1. Ga2O3 with an amorphous structure, Ga atom (neighbours O at 1.80, 1.90 and 1.91 Å; H at 1.92 Å; nearest metal Ga at 2.77 Å; 1.62 Å from the defect) with the most spin in its sphere at an O vacancy holding one H (charge 0; as H on metal; the missing O was bonded to 4 Ga; nearest metals Ga at 1.6 Å, Ga at 2.0 Å, Ga at 2.2 Å, Ga at 2.2 Å and Ga at 3.3 Å): HSE06 on r2SCAN geometries (remark: not checked against measurements; a learned potential made the glass; it may ionize in a larger cell; this method's Ga and In couplings were 30 to 70% too small in two measured radicals; the isotropic part lacks core polarization; this form is never the stable one in HSE06) isotropic ⁶⁹Ga hyperfine interaction A_iso 2010 MHz, gallium-69 principal hyperfine value of least magnitude 1951 MHz, intermediate-magnitude ⁶⁹Ga A-tensor principal component 1952 MHz, largest-magnitude principal value of the ⁶⁹Ga hyperfine tensor 2128 MHz
2. reduced-density amorphous InGaZnO4 (ρ = 5.24 g cm⁻³), Ga atom (neighbours O at 1.87, 1.90, 1.90, 1.94 and 1.98 Å; nearest metal Ga at 2.69 Å; 4.98 Å from the defect) at an O vacancy holding one H (charge 0; as H on metal; the missing O was bonded to 1 In, 1 Ga and 1 Zn; nearest metals Ga at 1.9 Å, Zn at 2.3 Å, In at 2.3 Å, Zn at 2.7 Å and In at 3.2 Å): r2SCAN meta-GGA (remark: not checked against measurements; a learned potential made the glass; it may ionize in a larger cell; this method's Ga and In couplings were 30 to 70% too small in two measured radicals; the isotropic part lacks core polarization; this form is never the stable one in HSE06) isotropic ⁶⁹Ga hyperfine interaction A_iso 77.7 MHz, gallium-69 principal hyperfine value of least magnitude 74.7 MHz, intermediate-magnitude ⁶⁹Ga A-tensor principal component 75.2 MHz, largest-magnitude principal value of the ⁶⁹Ga hyperfine tensor 83.3 MHz
3. amorphous Ga-Zn-O with Ga:Zn = 5:1, Ga atom (neighbours O at 1.79, 1.84, 1.87 and 1.87 Å; nearest metal Zn at 3.02 Å; 4.48 Å from the defect) at an O vacancy (charge +1; the missing O was bonded to 3 Ga; nearest metals Ga at 1.6 Å, Ga at 2.3 Å, Ga at 2.5 Å, Ga at 2.9 Å and Ga at 3.3 Å): r2SCAN meta-GGA (remark: not checked against measurements; a learned potential made the glass; it may ionize in a larger cell; this method's Ga and In couplings were 30 to 70% too small in two measured radicals; the isotropic part lacks core polarization; this form is never the stable one in HSE06) isotropic ⁶⁹Ga hyperfine interaction A_iso 97.0 MHz, gallium-69 principal hyperfine value of least magnitude 95.0 MHz, intermediate-magnitude ⁶⁹Ga A-tensor principal component 95.0 MHz, largest-magnitude principal value of the ⁶⁹Ga hyperfine tensor 102 MHz